CsKCl2 (R-3m), -0.5% biaxial strain in the (0001) plane by MS2 => energy difference ΔE with respect to the unstrained lattice 0.225 meV per atom, direction-averaged in-plane stress σip (positive for tension) -0.102 GPa
Co₈Nb₃Ta (R3m) by CHGNet 0.3.0 (machine-learned potential) => volume 12.8 Å3/atom
beta-lithium gallium oxide by DFT-LDA => computed minimum direct band gap 3.336 eV [measured: band gap = 5.2 eV]
Ga₈P₇As (R3) by DFT (PBE) => volume 19.8 Å3/atom
Ga₇PAs₆ (R3) by PBEsol+D3(BJ) => reciprocal of the direction-averaged inverse hole effective mass 0.088 mₑ
FeNi₂Co (I4̄m2) by PET-OMat-S (machine-learned potential) => single-crystal elastic constant C44 135.4 GPa, Hill-averaged Poisson ratio 0.294, longitudinal acoustic velocity (polycrystalline average) 5.791 km/s, transverse sound velocity vt of the polycrystalline aggregate 3.129 km/s, Debye temperature (elastic) 467.2 K
Pb₄S₃Se (Cmmm), under biaxial strain of +3% in the (001) plane by DFT (PBEsol) (remark: doubtful: it includes the strain energy of another functional's geometry) => energy difference ΔE with respect to the unstrained lattice 31.53 meV per atom
HfSSe, sheet, +0.75% biaxial strain in its plane by HSEsol (remark: doubtful) => conduction band minimum below the vacuum level 4.79 eV